Calculated properties

Ba3CeRe2N8 (space group P-3m1) | DFT-r2SCAN | average Bader volume per Ba atom 25.0 Å³ | average Bader volume per Ce atom 16.1 Å³ | average Bader volume per Re atom 12.7 Å³ | average Bader volume per N atom 16.9 Å³
NaBaUO<sub>4</sub> (space group I4mm) | r²SCAN+U | average Bader volume per Na atom 10.9 Å³ | average Bader volume per Ba atom 25.6 Å³ | average Bader volume per U atom 15.2 Å³ | average Bader volume per O atom 18.1 Å³
Tl2SnTe5 (space group I4/mcm) | r²SCAN+rVV10 | average Bader volume per Tl atom 29.9 Å³ | average Bader volume per Sn atom 23.4 Å³ | average Bader volume per Te atom 36.8 Å³
Sc<sub>4</sub>MgZnGa<sub>2</sub> (space group R-3m) | DFT-r2SCAN | average Bader volume per Sc atom 13.1 Å³ | average Bader volume per Mg atom 8.8 Å³ | average Bader volume per Zn atom 24.8 Å³ | average Bader volume per Ga atom 34.2 Å³
YCu<sub>10</sub>Zn<sub>2</sub> (space group Fmmm) | DFT-r2SCAN | average Bader volume per Y atom 14.7 Å³ | average Bader volume per Cu atom 13.2 Å³ | average Bader volume per Zn atom 12.7 Å³
Co3Ge7 (space group Im-3m) | DFT-r2SCAN | average Bader volume per Co atom 12.0 Å³ | average Bader volume per Ge atom 15.4 Å³
Y<sub>10</sub>OsAl<sub>3</sub> (space group P6<sub>3</sub>/mmc) | DFT-r2SCAN | average Bader volume per Y atom 22.8 Å³ | average Bader volume per Os atom 39.3 Å³ | average Bader volume per Al atom 36.6 Å³
Sc<sub>2</sub>ZrC<sub>2</sub> (space group R-3m) | DFT-r2SCAN | average Bader volume per Sc atom 17.4 Å³ | average Bader volume per Zr atom 11.8 Å³ | average Bader volume per C atom 17.4 Å³
Nb<sub>3</sub>P (space group P4<sub>2</sub>/n) | DFT-r2SCAN | average Bader volume per Nb atom 15.9 Å³ | average Bader volume per P atom 18.0 Å³
RbAg<sub>3</sub>Cd(CN)<sub>6</sub> (space group P312) | DFT-r2SCAN | average Bader volume per Rb atom 27.7 Å³ | average Bader volume per Ag atom 25.9 Å³ | average Bader volume per Cd atom 14.9 Å³ | average Bader volume per C atom 14.1 Å³ | average Bader volume per N atom 21.3 Å³
Rb<sub>2</sub>Cu<sub>3</sub>FeF<sub>12</sub> (space group P1) | r²SCAN+U | average Bader volume per Rb atom 29.4 Å³ | average Bader volume per Cu atom 8.1 Å³ | average Bader volume per Fe atom 7.1 Å³ | average Bader volume per F atom 14.6 Å³
CaSc<sub>3</sub>S<sub>4</sub> (space group Cmmm) | DFT-r2SCAN | average Bader volume per Ca atom 12.1 Å³ | average Bader volume per Sc atom 11.1 Å³ | average Bader volume per S atom 26.2 Å³
NiF<sub>2</sub> (space group Pbcn) | r²SCAN+U | average Bader volume per Ni atom 8.7 Å³ | average Bader volume per F atom 12.1 Å³
ScZnGe<sub>2</sub> (space group I4/mmm) | DFT-r2SCAN | average Bader volume per Sc atom 11.2 Å³ | average Bader volume per Zn atom 14.9 Å³ | average Bader volume per Ge atom 21.4 Å³
CmAtO5 (space group C2/c) | DFT-r2SCAN | mean atomic basin volume of curium from Bader analysis 16.6 Å³ | average Bader volume per At atom 12.1 Å³ | average Bader volume per O atom 16.1 Å³
Ca2Zn6Sn3 (space group P-62m) | DFT-r2SCAN | average Bader volume per Ca atom 15.4 Å³ | average Bader volume per Zn atom 18.8 Å³ | average Bader volume per Sn atom 31.6 Å³